Simulation summary

When a C atom (in CO; bonded to O, and to N and Si of the surface) of reacted Mo(CO)6 (split into C5MoO5 (on N and Si) and CO (on N and Si)) on bare β-Si3N4(0001) (coverage 0.67 per nm²) is calculated with PBEsol ΔSCF on r2SCAN+rVV10 geometries (remark: not checked against measurements; the surface is metastable, as it has a lower form; other products may be lower; less sure, as electrons probably drifted into a level that the hole pulls down), the core-electron binding-energy shift of C 1s relative to C bonded to O and Mo in molybdenum hexacarbonyl vapour is -0.73 eV.

When a C atom (in a molecule with no bond to the surface; bonded to 3 H and C; one of 2 alike) of intact adsorbed 3-hexyne on amorphous HfO2 surface at a coverage of 6.7 OH per nm² (at a coverage of 0.84/nm²) is calculated with HSE06 ΔSCF on r2SCAN+rVV10 geometries (remark: not checked against measurements; one small patch, and a learned potential made the glass), the core-level C 1s binding-energy shift (relative to C bonded to 3 H and C in gaseous hexyne) is -1.11 eV.

We ran r2SCAN ΔSCF on S on C's site next to Sc on Si's site in 4H-SiC [P63mc] (4H polytype, charge +1, on the C site with 4 Si at 1.89 Å and the Si site with 4 C at 1.88 to 1.89 Å, atom: C with 3 Si at 1.82 to 1.85 Å and 1 Sc at 2.07 Å, 2.1 Å from the defect) (remark: such values missed their lab check) and found that its ΔE_B(C 1s) relative to the same site in the perfect lattice is -0.72 eV, its C 1s binding energy minus its site-averaged value in the defect-free lattice is -0.74 eV, its C 1s initial-state CLS vs. the equivalent site in defect-free bulk is -0.63 eV and its final-state contribution to the C 1s core-level shift relative to the same site in the perfect crystal is -0.09 eV.

We ran r2SCAN ΔSCF on r2SCAN+rVV10 geometries on a C atom (in C6H6N; bonded to H and 2 C; one of 5 alike) of the adsorbed product of the step OH* + aniline → NHPh* + H2O on (101)-oriented α-cristobalite SiO2 with a single-silanol surface concentration of 4.9 × 10¹⁴ cm⁻² (at a coverage of 0.61/nm²) (remark: not checked against measurements; the product may have lower forms) and found that its core-level C 1s binding-energy shift (relative to C bonded to H and 2 C in gaseous aniline, C-C 1.39 to 1.40 Å) is 0.04 eV, its initial-state part of the C 1s shift (relative to C bonded to H and 2 C in gaseous aniline, C-C 1.39 to 1.40 Å) is 0.80 eV and its final-state (screening) part of the C 1s shift (relative to C bonded to H and 2 C in gaseous aniline, C-C 1.39 to 1.40 Å) is -0.76 eV.

When a C atom (bonded to 2 H, O and C; one of 4 alike) of intact adsorbed Si(OEt)4 on amorphous Al2O3 with 7.2 OH per nm² (coverage 0.45 per nm²) is calculated with HSE06 ΔSCF on r2SCAN+rVV10 geometries (remark: not checked against measurements; one small patch, and a learned potential made the glass; the surface is metastable, as it has a lower form), the C 1s binding energy shift relative to the C bonded to 2 H, O and C in Si(OEt)4 vapor is 0.12 eV.

When a C atom (bonded to 3 H and N; one of 8 alike) of intact adsorbed Hf(NMe2)4 on adsorbate-free Mo (110) facet (at a coverage of 0.89/nm²) is calculated with RPBE ΔSCF on r2SCAN+rVV10 geometries (remark: not checked against measurements; the hole is probably overscreened in this small cell; a charge-transfer final state, so the main line may lie higher), the core-level C 1s binding-energy shift (relative to C bonded to 3 H and N in gaseous Hf(NMe2)4, a mean over 8 such atoms, after adding the adsorbate-free surface's work function) is 0.06 eV.

We ran HSE06 ΔSCF on r2SCAN+rVV10 geometries on a C atom (in C7H11NZr; bonded to 3 H and N; one of 2 alike) of the adsorbed product of the step O-H* + O-Zr(C5H5)(NMe2)2* → (O)2Zr(C5H5)(NMe2)* + HNMe2 (earlier: ZrCp(NMe2)3 binds at O-H and loses NMe2 as HNMe2) on hydroxylated (-111) face of monoclinic-phase ZrO2 bearing 4.5 bridging OH groups per square nanometer (at a coverage of 0.75/nm²) (remark: not checked against measurements; the product may have lower forms) and found that its ΔE_B(C 1s) vs. gas-phase CpZr[N(CH3)2]3 (C bonded to 3 H and N) is -0.87 eV.

When a C atom (bonded to H, N and C; one of 2 alike) of intact adsorbed pyridine on bare In0.5Ga0.5As(110) (coverage 0.69 per nm²) is calculated with HSE06 ΔSCF on r2SCAN+rVV10 geometries (remark: not checked against measurements; the alloy is an ordered stand-in; less sure, as electrons probably drifted into a level that the hole pulls down), the C 1s XPS binding-energy shift relative to C bonded to H, N and C in gaseous C5H5N is -0.37 eV.

We ran PBEsol ΔSCF on r2SCAN+rVV10 geometries on a C atom (in C6H18N3Si; bonded to 3 H and N; 5.1 Å above the adsorbate-free surface's top heavy atom; one of 5 alike) of reacted SiH(NMe2)3 (split into C6H18N3Si (on Ta) and H (on Ta)) on adsorbate-free Ta (110) facet (at a coverage of 0.81/nm²) (remark: not checked against measurements; other products may be lower; the hole is probably overscreened in this small cell; a charge-transfer final state, so the main line may lie higher) and found that its work-function-corrected C 1s BE shift (adsorbate-free surface Φ added) relative to C coordinated to 3 H and one N in tris(dimethylamino)silane (TDMAS) vapor is -0.02 eV.

We ran RPBE ΔSCF on r2SCAN+rVV10 geometries on a C atom (bonded to 3 H and O; one of 3 alike) of intact adsorbed SiMe(OMe)3 on adsorbate-free Cu (111) facet (at a coverage of 1.14/nm²) (remark: not checked against measurements) and found that its core-level C 1s binding-energy shift (relative to C bonded to 3 H and O in gaseous SiMe(OMe)3, after adding the adsorbate-free surface's work function) is -0.84 eV.

We ran r2SCAN ΔSCF on HSE06 geometries on a C atom (bonded to 3 Si at 1.77 to 1.78 Å; 2.1 Å from the defect's centre; 2.0 Å into the 4H-SiC from the interface) at a Si vacancy (charge -3; spin moment 1 μB; 3.8 Å into the 4H-SiC from the interface) in a stack of SiO2 layer on the 4H-SiC(11-20) surface (remark: atoms' shifts narrowly missed their lab check; one small model of the interface; the mean of any spin-split line) and found that its ΔBE (C 1s, same atom, with defect minus without) is -3.14 eV.

We ran RPBE ΔSCF on r2SCAN+rVV10 geometries on a C atom (in C7H13N2Ti; bonded to 3 H and N; one of 2 alike) of the adsorbed product of the step N-Ti(C5H5)(NMe2)2* + NH3 → N-Ti(C5H5)(NH2)(NMe2)* + HNMe2 (earlier: TiCp(NMe2)3 binds at N-H and loses NMe2 as HNMe2) on TiN(111), with a full layer of NH in the places of the next N (coverage 1.08 per nm²) (remark: not checked against measurements; an idealized termination; the product may have lower forms; the hole is probably overscreened in this small cell) and found that its core-level C 1s binding-energy shift (relative to C bonded to 3 H and N in gaseous TiCp(NMe2)3, after adding the adsorbate-free surface's work function) is -1.87 eV.